Computed values

NbI3 (P6_3/mcm, hexagonal) / r2SCAN+rVV10//rev-vdW-DF2 (remark: not checked against measurements; has imaginary modes; open d shells are described poorly without a U) / harmonic enthalpy of formation at 298 K (from solid Nb and I2 gas at 1 bar): -0.874 eV/atom
hexagonal MoP / optB88-vdW//rev-vdW-DF2 (remark: not checked against measurements) / harmonic enthalpy of formation at 298 K (from solid Mo and black phosphorus): -0.634 eV/atom
V8N (P4_2/mnm, tetragonal) / RPBE//rev-vdW-DF2 (remark: not checked against measurements) / harmonic enthalpy of formation at 298 K (from solid V and N2 gas at 1 bar): -0.293 eV/atom
Pd7P3 (R-3, rhombohedral) / rev-vdW-DF2 (remark: not checked against measurements; counts from a falsely ferromagnetic state of an element) / harmonic enthalpy of formation at 298 K (from solid Pd and black phosphorus): -0.462 eV/atom
IrO2 (P42/mnm) / RPBE//rev-vdW-DF2 (remark: not checked against measurements) / harmonic enthalpy of formation at 298 K (from solid Ir and O2 gas at 1 bar): -0.583 eV/atom
ε-TiO / RPBE//rev-vdW-DF2 (remark: not checked against measurements) / harmonic enthalpy of formation at 298 K (from solid Ti and O2 gas at 1 bar): -2.342 eV/atom
Co3O4 (Fd-3m) / RPBE//rev-vdW-DF2 (remark: not checked against measurements; open d shells are described poorly without a U) / harmonic enthalpy of formation at 298 K (from solid Co and O2 gas at 1 bar): -0.851 eV/atom
hexagonal Cu3P / rev-vdW-DF2 (remark: not checked against measurements) / harmonic enthalpy of formation at 298 K (from solid Cu and black phosphorus): -0.016 eV/atom
Al10V (Fd-3m, cubic) / rev-vdW-DF2 / harmonic enthalpy of formation at 298 K: -0.097 eV/atom
TiBr2 (P-3m1, trigonal) / optB88-vdW//rev-vdW-DF2 (remark: not checked against measurements; has imaginary modes; open d shells are described poorly without a U) / harmonic enthalpy of formation at 298 K (from solid Ti and Br2 gas at 1 bar): -1.337 eV/atom
Ti3O5 (C2/m, monoclinic) / optB88-vdW//rev-vdW-DF2 (remark: not checked against measurements) / harmonic enthalpy of formation at 298 K (from solid Ti and O2 gas at 1 bar): -3.218 eV/atom
tetragonal MoSi2 / r2SCAN+rVV10//rev-vdW-DF2 / harmonic enthalpy of formation at 298 K: -0.496 eV/atom
rocksalt RhH / rev-vdW-DF2 (remark: not checked against measurements) / harmonic enthalpy of formation at 298 K (from solid Rh and H2 gas at 1 bar): 0.040 eV/atom
anosovite-type Ta3N5 / optB88-vdW//rev-vdW-DF2 (remark: not checked against measurements) / harmonic enthalpy of formation at 298 K (from solid Ta and N2 gas at 1 bar): -1.231 eV/atom
red ZnP2 / rev-vdW-DF2 (remark: not checked against measurements) / harmonic enthalpy of formation at 298 K (from solid Zn and black phosphorus): -0.248 eV/atom
C40 NbSi2 (P6_422, hexagonal) / RPBE//rev-vdW-DF2 / harmonic enthalpy of formation at 298 K: -0.532 eV/atom